Simulation summary

| Compound | Symmetry | Case | Theory | Result |
|---|---|---|---|---|
| Al1 As2 Ga3 N2 | Cm | - | DFT-r2SCAN | mean density of states in a window of roughly ±0.2 eV centred on E_F 0.038 states/eV per atom |
| Zn5Ge | C2/m | on the lattice of Pd5Ge | HSE03 | mean density of states in a window of roughly ±0.2 eV centred on E_F 0.286 states/eV per atom |
| CsCl-type CoSi | - | - | r2SCAN+SOC | mean density of states in a window of roughly ±0.2 eV centred on E_F 0.516 states/eV per atom; largest atomic spin magnetic moment 0.939 μB; magnitude of the largest atomic orbital magnetic moment 0.017 μB; total energy with respect to the P213 structure 155.8 meV/atom |
| Ir1 Rh2 | Immm | - | SCAN+rVV10 | mean density of states in a window of roughly ±0.2 eV centred on E_F 0.979 states/eV per atom; mean magnitude of the group velocity on the Fermi surface 5.314 10⁵ m/s |